Calculated properties

formula, symmetry, functional, result, experiment
enargite Cu3AsS4, -, r²SCAN shifted to the HSE06 gap, refractive index along the a axis at 589 nm 3.39; b-axis refractive index at 589 nm 3.10; refractive index at 589 nm for light polarized along c 3.51, "refractive index 3.14 (enargite, greatest principal value)"
AgSnF5, C2/c, DFT-r2SCAN, DOS effective mass m_d* of the conduction band 0.53 m_0; effective density of states for electrons at room temperature 9.7e+18 per cm³; CB1–CB2 separation 2.71 eV; effective mass of holes 14 m_0; density-of-states mass m_d* for holes 16 m_0; effective DOS N_v (T = 300 K) 1.5e+21 per cm³, -
Ta2MoSi6, C222, DFT-r2SCAN, elastic constant C11 407 GPa; elastic constant C12 78.1 GPa; elastic constant C13 95.5 GPa; elastic constant C22 369 GPa; elastic constant C23 118 GPa; elastic constant C33 479 GPa, -
CrTe2I, C2/m, r²SCAN+rVV10 shifted to the HSE06 gap, "n (λ = 589 nm, E at 44° to a) 3.02; RI at 589 nm (33° from the c axis) 3.40; b-axis refractive index at 589 nm 4.08", -